Relaxed structures from a DFT study of the Al vacancy at the perfect basal screw dislocation in AlN (P63mc)

They can include metastable forms and reference structures, such as a clean host or a free molecule. Learned potentials proposed many of the starting structures, and made any amorphous part.

The defect in the dipole's cell (Al287N288, charge +1), relaxed in r2SCAN:
575
Lattice="16.2484 -14.9327 1.5532 16.1962 14.9327 -1.5536 0 0 12.4276" pbc="T T T"
N 22.709 7.218 -0.688
Al 10.143 7.738 -0.576
Al 20.919 7.797 -0.515
N 20.933 9.688 -0.473
N 20.892 4.741 -0.44
Al 11.941 5.264 -0.387
N 11.935 7.158 -0.429
N 17.325 7.19 -0.39
Al 15.533 7.768 -0.369
N 15.542 9.661 -0.356
Al 11.957 10.224 -0.427
Al 17.333 10.262 -0.363
N 15.527 4.686 -0.303
Al 17.311 5.3 -0.332
N 17.329 12.157 -0.284
N 11.921 2.182 -0.178
N 17.292 2.2 -0.183
Al 15.504 2.792 -0.167
Al 15.539 12.739 -0.249
N 15.523 -0.306 0.098
Al 11.952 0.281 0.146
Al 17.282 0.305 0.052
N 3.768 2.208 0.197
Al 29.034 2.793 0.229
Al 15.547 -2.204 0.255
N 10.196 -0.31 0.344
N 11.961 -2.804 0.351
Al 20.989 -2.16 0.366
Al 10.176 -2.196 0.497
Al 7.436 2.787 0.526
N 10.156 -5.27 0.624
Al 24.927 0.306 0.579
N 25.278 2.181 0.555
N 7.433 4.683 0.594
Al 25.407 5.297 0.638
Al 22.774 -4.659 0.686
N 22.792 -2.739 0.687
Al 23.527 2.843 0.81
Al 23.629 7.794 0.845
Al 6.535 -4.663 0.912
N 23.598 4.718 0.869
N 26.407 -5.298 0.966
N 6.524 -2.763 0.953
Al 9.22 5.256 0.96
N 9.212 7.157 0.955
Al 26.449 -2.203 1.122
Al 19.993 5.329 1.116
N 20.014 7.213 1.057
Al 12.845 7.746 1.128
N 12.856 9.637 1.127
Al 20.026 10.27 1.1
N 28.217 -2.815 1.229
Al 4.735 -2.191 1.169
N 9.173 2.184 1.23
N 19.964 2.231 1.249
N 12.844 4.674 1.188
N 18.21 4.71 1.224
Al 14.633 5.274 1.24
N 14.637 7.168 1.185
Al 18.221 7.788 1.155
N 18.232 9.678 1.18
Al 14.645 10.245 1.199
Al 6.48 0.329 1.309
Al 18.177 2.818 1.34
N 14.647 12.141 1.289
Al 18.231 12.748 1.277
N 4.721 -0.293 1.381
N 26.464 -0.325 1.408
N 14.617 2.188 1.41
Al 12.83 2.781 1.361
N 31.775 -0.295 1.46
Al 1.117 0.307 1.475
Al 19.975 0.345 1.505
Al 28.19 0.304 1.453
N 18.23 -0.292 1.607
Al 14.633 0.289 1.636
N 14.627 -12.741 1.7
Al 18.234 -12.129 1.717
N 12.863 -0.309 1.718
N 14.656 -2.795 1.829
Al 18.258 -2.195 1.814
N 28.1 2.204 1.772
Al 4.675 2.811 1.791
N 18.247 -10.229 1.858
Al 14.645 -9.653 1.877
Al 20.038 -9.634 1.943
N 14.644 -7.758 1.93
Al 18.247 -7.158 1.941
N 18.264 -5.258 1.923
Al 14.649 -4.69 1.918
N 20.068 -2.758 1.924
Al 12.862 -2.205 1.877
Al 9.22 0.268 1.891
N 12.852 -10.25 1.952
N 20.045 -7.737 2.03
Al 12.847 -7.174 2.002
N 12.858 -5.281 2.004
Al 20.057 -4.664 1.997
N 6.432 2.184 1.951
Al 26.305 2.801 2.029
N 9.239 -2.771 2.097
Al 6.495 5.265 2.134
N 9.221 -7.744 2.186
N 23.69 -5.265 2.249
Al 9.246 -4.671 2.191
N 23.982 -0.334 2.16
N 26.328 4.686 2.156
Al 23.67 -7.176 2.26
Al 23.753 -2.216 2.291
N 7.45 -5.243 2.445
N 22.719 7.199 2.418
Al 25.501 -4.719 2.508
Al 7.456 -2.183 2.496
N 22.621 2.289 2.469
Al 22.707 5.307 2.455
Al 10.146 7.721 2.519
N 25.516 -2.831 2.622
N 10.152 4.673 2.558
Al 20.926 7.793 2.595
N 20.937 9.685 2.634
N 3.824 -2.769 2.723
N 7.504 -0.288 2.712
Al 22.502 0.487 2.663
N 20.901 4.749 2.668
Al 11.944 5.259 2.718
N 11.939 7.151 2.674
N 17.328 7.186 2.717
Al 15.536 7.764 2.737
N 15.545 9.657 2.747
Al 11.959 10.209 2.675
Al 17.335 10.262 2.744
Al 29.108 -2.204 2.813
Al 10.147 2.785 2.771
Al 20.84 2.879 2.759
N 15.532 4.683 2.804
Al 17.317 5.296 2.778
N 17.335 12.156 2.822
N 11.923 2.183 2.93
N 17.307 2.199 2.927
Al 15.516 2.788 2.942
Al 15.546 12.738 2.858
N 2.026 -0.286 2.999
N 29.103 -0.304 2.988
Al 3.807 0.319 2.982
Al 30.881 0.297 3.039
N 20.931 -0.27 3.143
Al 17.331 0.303 3.15
Al 25.543 0.261 3.1
N 17.33 -12.728 3.245
N 15.556 -0.301 3.199
Al 15.539 -12.139 3.268
Al 11.955 0.282 3.257
N 3.766 2.211 3.303
Al 29.04 2.79 3.336
N 15.549 -10.242 3.413
Al 17.341 -9.644 3.418
N 17.36 -2.779 3.381
Al 15.559 -2.199 3.36
N 20.947 -10.223 3.494
Al 11.936 -9.658 3.528
N 17.345 -7.746 3.486
Al 15.546 -7.167 3.481
N 15.558 -5.271 3.472
Al 17.35 -4.677 3.464
N 11.963 -2.799 3.462
Al 20.99 -2.189 3.482
N 10.198 -0.306 3.455
N 11.936 -7.761 3.564
Al 20.955 -7.159 3.598
N 20.974 -5.25 3.575
Al 11.955 -4.691 3.564
Al 10.176 -2.193 3.607
N 25.391 2.145 3.583
Al 7.434 2.793 3.633
Al 10.144 -7.159 3.72
N 10.158 -5.263 3.732
N 7.429 4.694 3.704
Al 25.43 5.291 3.743
N 22.745 -7.768 3.779
Al 22.77 -4.668 3.773
N 22.783 -2.747 3.813
Al 23.637 7.79 3.95
Al 6.534 -4.653 4.024
Al 23.634 2.813 3.973
N 23.636 4.698 3.978
N 26.412 -5.323 4.063
N 6.523 -2.757 4.062
Al 9.221 5.251 4.066
N 9.215 7.151 4.059
Al 26.436 -2.264 4.239
Al 20.002 5.33 4.232
N 20.018 7.212 4.165
Al 12.851 7.734 4.231
N 12.864 9.623 4.228
Al 20.029 10.267 4.208
N 28.22 -2.832 4.339
Al 4.734 -2.187 4.276
N 9.172 2.191 4.337
N 12.847 4.672 4.295
N 18.221 4.705 4.332
Al 14.639 5.268 4.346
N 14.642 7.161 4.291
Al 18.224 7.785 4.263
N 18.234 9.675 4.287
Al 14.653 10.236 4.304
Al 6.48 0.332 4.414
N 19.986 2.225 4.366
N 14.66 12.129 4.396
Al 18.236 12.747 4.384
N 26.487 -0.381 4.537
N 4.72 -0.289 4.485
N 14.626 2.187 4.516
Al 12.836 2.778 4.468
Al 18.194 2.812 4.455
N 31.792 -0.297 4.566
Al 1.127 0.307 4.581
Al 28.23 0.276 4.588
N 18.251 -0.291 4.722
Al 14.658 0.288 4.742
Al 20 0.342 4.68
N 14.635 -12.736 4.806
Al 18.231 -12.129 4.822
N 12.879 -0.306 4.825
N 14.666 -2.79 4.935
Al 18.261 -2.191 4.924
N 28.138 2.176 4.886
Al 4.676 2.816 4.898
N 18.245 -10.23 4.964
Al 14.645 -9.654 4.982
Al 20.036 -9.638 5.045
N 14.646 -7.758 5.035
Al 18.242 -7.158 5.047
N 18.254 -5.259 5.028
Al 14.655 -4.687 5.026
N 20.063 -2.767 5.036
Al 12.869 -2.203 4.986
Al 9.218 0.272 4.999
N 12.849 -10.25 5.054
N 20.04 -7.742 5.131
Al 12.849 -7.175 5.109
N 12.863 -5.28 5.11
Al 20.043 -4.672 5.101
N 6.431 2.188 5.058
Al 26.356 2.783 5.123
N 9.237 -2.771 5.205
Al 6.497 5.276 5.249
N 9.231 -7.749 5.291
N 23.681 -5.307 5.336
Al 9.247 -4.67 5.299
N 26.351 4.67 5.252
Al 23.668 -7.206 5.35
Al 23.736 -2.24 5.443
N 7.452 -5.246 5.549
N 22.724 7.199 5.515
Al 25.492 -4.775 5.597
Al 7.455 -2.18 5.605
N 22.654 2.273 5.577
Al 22.728 5.306 5.555
Al 10.151 7.707 5.624
N 25.497 -2.91 5.713
N 23.91 -0.449 5.672
N 10.15 4.684 5.67
Al 20.932 7.788 5.704
N 20.939 9.682 5.742
N 3.827 -2.772 5.829
N 7.501 -0.285 5.819
N 20.917 4.747 5.775
Al 11.947 5.257 5.825
N 11.943 7.148 5.781
N 17.331 7.181 5.823
Al 15.539 7.759 5.844
Al 11.977 10.185 5.779
Al 29.122 -2.228 5.921
Al 10.145 2.792 5.879
Al 20.877 2.875 5.874
N 15.536 4.68 5.911
Al 17.323 5.289 5.886
N 15.547 9.651 5.855
Al 17.337 10.259 5.852
N 17.341 12.152 5.929
N 11.92 2.186 6.034
N 17.319 2.196 6.037
Al 15.555 12.734 5.965
N 2.034 -0.286 6.106
N 29.145 -0.333 6.1
Al 3.812 0.321 6.089
Al 25.512 0.26 6.074
Al 30.908 0.293 6.146
Al 22.536 0.516 6.098
Al 15.526 2.784 6.051
N 15.579 -0.298 6.313
N 20.919 -0.284 6.303
Al 17.368 0.302 6.276
N 17.334 -12.728 6.353
Al 15.543 -12.138 6.376
Al 11.954 0.283 6.358
N 3.769 2.214 6.41
N 15.548 -10.242 6.521
Al 17.34 -9.644 6.526
N 17.37 -2.772 6.497
Al 15.566 -2.197 6.471
Al 29.048 2.785 6.453
N 20.949 -10.213 6.603
Al 11.947 -9.662 6.637
N 17.346 -7.747 6.595
Al 15.546 -7.168 6.589
N 15.562 -5.271 6.581
Al 17.353 -4.673 6.577
N 11.962 -2.803 6.566
Al 20.97 -2.189 6.598
N 10.197 -0.307 6.559
N 11.942 -7.766 6.67
Al 20.933 -7.177 6.707
N 20.933 -5.279 6.683
Al 11.956 -4.696 6.671
Al 10.177 -2.193 6.713
N 25.414 2.116 6.658
Al 7.435 2.796 6.74
Al 10.149 -7.168 6.831
N 10.158 -5.269 6.838
Al 22.716 -4.764 6.829
N 7.431 4.699 6.811
N 22.747 -7.739 6.899
N 22.729 -2.864 6.905
Al 25.458 5.251 6.864
Al 6.537 -4.661 7.132
Al 23.66 2.84 7.091
N 23.658 4.729 7.069
Al 23.647 7.769 7.055
N 26.418 -5.337 7.169
N 6.524 -2.762 7.169
Al 9.218 5.266 7.178
N 9.209 7.183 7.173
Al 26.426 -2.367 7.28
Al 20.007 5.317 7.341
N 20.018 7.204 7.27
Al 12.851 7.732 7.343
N 12.864 9.619 7.343
Al 20.029 10.265 7.315
N 28.224 -2.862 7.44
Al 4.735 -2.189 7.384
N 9.171 2.191 7.442
N 12.845 4.675 7.403
N 18.223 4.698 7.44
N 14.642 7.161 7.398
Al 18.226 7.781 7.368
N 18.234 9.673 7.395
Al 14.654 10.233 7.411
N 26.548 -0.486 7.495
Al 6.48 0.332 7.522
N 20.002 2.206 7.47
Al 14.637 5.268 7.451
N 14.663 12.125 7.498
Al 18.236 12.746 7.493
N 4.721 -0.29 7.593
N 14.616 2.187 7.616
Al 12.831 2.781 7.572
Al 18.216 2.799 7.566
N 31.811 -0.3 7.675
Al 1.139 0.307 7.69
Al 28.281 0.274 7.679
Al 14.642 0.289 7.836
N 14.647 -12.741 7.918
Al 18.233 -12.129 7.93
N 12.868 -0.308 7.925
N 18.299 -0.279 7.869
Al 20.114 0.333 7.903
N 14.658 -2.797 8.036
Al 18.271 -2.179 8.047
N 28.155 2.15 7.994
Al 4.677 2.816 8.007
N 18.244 -10.231 8.072
Al 14.643 -9.657 8.092
N 14.646 -7.761 8.142
N 18.263 -5.258 8.14
Al 14.651 -4.693 8.131
Al 12.865 -2.204 8.089
Al 9.218 0.271 8.104
N 12.851 -10.258 8.167
Al 20.034 -9.641 8.159
N 20.038 -7.748 8.248
Al 12.845 -7.187 8.221
Al 18.243 -7.157 8.157
N 12.859 -5.289 8.219
Al 20.051 -4.658 8.23
N 20.077 -2.745 8.171
N 6.433 2.188 8.163
N 9.238 -2.774 8.31
Al 26.307 2.548 8.309
N 9.247 -7.77 8.4
Al 9.248 -4.675 8.406
N 26.337 4.573 8.384
Al 6.498 5.279 8.356
Al 23.664 -7.166 8.476
N 23.674 -5.189 8.473
Al 23.686 -2.817 8.481
N 22.719 2.325 8.612
Al 22.714 5.291 8.648
N 22.719 7.195 8.618
N 7.456 -5.258 8.655
Al 25.546 -4.81 8.724
Al 7.456 -2.183 8.712
N 26.073 0.141 8.666
N 25.493 -2.906 8.793
N 10.15 4.683 8.771
Al 10.15 7.723 8.756
Al 20.931 7.786 8.807
N 20.937 9.681 8.849
N 3.827 -2.773 8.937
N 7.501 -0.287 8.926
Al 20.951 2.817 8.946
N 20.909 4.727 8.883
Al 11.944 5.261 8.933
N 11.94 7.155 8.891
N 17.327 7.184 8.927
Al 11.978 10.199 8.896
Al 29.129 -2.226 9.02
Al 10.144 2.791 8.984
N 15.528 4.684 9.017
Al 17.315 5.293 8.984
Al 15.535 7.762 8.952
N 15.543 9.654 8.966
Al 17.334 10.259 8.958
N 17.335 12.153 9.037
N 11.919 2.185 9.14
N 17.291 2.199 9.132
Al 15.507 2.79 9.15
Al 15.546 12.736 9.072
N 2.033 -0.288 9.22
N 29.176 -0.333 9.189
Al 3.811 0.318 9.199
Al 30.921 0.297 9.249
Al 17.302 0.305 9.35
N 15.536 -0.305 9.405
N 17.337 -12.728 9.463
Al 15.546 -12.138 9.487
Al 11.951 0.282 9.463
N 3.769 2.211 9.518
N 15.549 -10.243 9.63
Al 17.341 -9.645 9.634
N 17.351 -2.79 9.593
Al 15.553 -2.204 9.572
N 21.033 -0.243 9.599
Al 29.037 2.788 9.558
N 20.951 -10.214 9.712
N 17.345 -7.748 9.702
Al 15.544 -7.172 9.696
N 15.555 -5.277 9.687
Al 17.345 -4.683 9.68
N 11.961 -2.803 9.671
Al 20.995 -2.133 9.736
N 10.195 -0.309 9.664
Al 11.917 -9.702 9.751
N 11.935 -7.789 9.78
Al 20.94 -7.174 9.819
N 20.954 -5.274 9.801
Al 11.954 -4.696 9.776
Al 10.176 -2.195 9.819
Al 7.434 2.793 9.846
Al 10.15 -7.172 9.936
N 10.159 -5.273 9.945
N 7.432 4.693 9.915
N 22.752 -7.736 10.003
N 25.284 2.292 9.986
Al 25.435 5.246 9.952
Al 22.726 -4.739 10.075
N 22.768 -2.809 10.054
Al 25.016 0.47 10.098
Al 23.54 2.911 10.14
Al 6.538 -4.668 10.235
N 26.598 -0.448 10.182
N 23.612 4.779 10.211
Al 23.639 7.764 10.157
N 26.419 -5.313 10.303
N 6.525 -2.766 10.275
Al 26.447 -2.301 10.347
Al 9.222 5.256 10.287
N 9.22 7.155 10.284
Al 19.997 5.315 10.428
N 20.015 7.205 10.375
Al 20.026 10.267 10.419
N 28.228 -2.851 10.538
Al 4.736 -2.191 10.491
N 9.171 2.189 10.549
N 12.842 4.676 10.511
N 18.205 4.714 10.545
N 14.638 7.166 10.507
Al 12.847 7.743 10.455
Al 18.223 7.782 10.474
N 12.86 9.632 10.458
N 18.232 9.674 10.502
Al 14.647 10.243 10.521
Al 6.48 0.33 10.629
N 19.935 2.215 10.56
Al 14.633 5.273 10.559
N 14.645 12.139 10.607
Al 18.232 12.747 10.599
N 4.721 -0.293 10.702
Al 28.23 0.293 10.727
N 14.614 2.187 10.725
Al 12.827 2.782 10.681
Al 18.168 2.826 10.653
N 31.794 -0.299 10.792
Al 1.129 0.307 10.802
N 18.14 -0.317 10.946
Al 14.634 0.287 10.945
Al 19.836 0.331 10.884
N 14.642 -12.737 11.029
Al 18.234 -12.129 11.039
N 12.862 -0.309 11.033
N 14.656 -2.797 11.145
Al 18.241 -2.213 11.144
N 28.087 2.176 11.102
Al 4.676 2.812 11.114
N 18.246 -10.23 11.18
Al 14.642 -9.658 11.199
N 18.253 -5.264 11.247
Al 14.649 -4.694 11.237
Al 12.862 -2.205 11.196
Al 9.218 0.269 11.21
N 12.85 -10.259 11.281
Al 20.037 -9.638 11.269
N 14.644 -7.763 11.25
Al 12.844 -7.185 11.32
Al 18.243 -7.161 11.265
N 12.858 -5.289 11.322
Al 20.041 -4.669 11.334
N 20.05 -2.777 11.262
Al 22.278 0.43 11.282
N 6.432 2.184 11.27
N 20.042 -7.743 11.358
N 9.238 -2.775 11.417
N 23.965 -0.307 11.432
Al 26.299 2.796 11.437
N 9.241 -7.771 11.501
Al 9.245 -4.677 11.511
N 26.34 4.685 11.515
Al 6.497 5.268 11.463
Al 23.68 -7.185 11.598
N 23.705 -5.277 11.594
Al 23.768 -2.207 11.593
N 22.583 2.255 11.71
N 7.454 -5.261 11.762
Al 25.51 -4.704 11.838
Al 7.456 -2.184 11.817
Al 22.689 5.334 11.769
N 25.539 -2.793 11.913
N 10.152 4.674 11.88
N 3.824 -2.771 12.043
N 7.502 -0.288 12.032
Al 29.104 -2.216 12.124
Al 10.145 2.786 12.093
Al 20.829 2.86 12.055
N 2.029 -0.288 12.326
N 29.077 -0.315 12.29
Al 3.808 0.316 12.306
N 20.931 -0.251 12.44
Al 30.87 0.291 12.354
N 17.335 -12.728 12.57
Al 15.544 -12.139 12.594
N 15.55 -10.243 12.738
Al 17.341 -9.644 12.741
N 17.345 -2.789 12.709
N 20.949 -10.222 12.818
N 17.343 -7.748 12.81
Al 15.544 -7.17 12.803
N 15.553 -5.275 12.795
Al 17.344 -4.683 12.79
Al 11.937 -9.658 12.858
N 11.939 -7.763 12.887
Al 20.958 -7.159 12.924
N 20.982 -5.252 12.896
Al 11.953 -4.697 12.881
Al 10.143 -7.169 13.037
N 22.75 -7.763 13.111
